Computed values

LaYAl2O6 (No. 121) ((001) biaxial strain, ε = +2.4%) was studied in PBEsol, where its ε⊥ (normal to the (001) plane) equals -1.607 %. TaVCN (Pmm2) was studied in PBE, where its calculated bandgap equals 0.00 eV. Within SevenNet-0 (machine-learned potential), Co2Ni3Cu3 (No. 99) ((110) biaxial strain, ε = +1%) is found to have a strain energy of 0.987 meV per atom and an average in-plane stress (σxx + σyy)/2 (tensile > 0) of 1.386 GPa. Ba3AlAs3 (No. 64) (applied [010]–[001] shear of +2.25%) was studied in PBE, where its electron effective mass equals 0.67 m_0.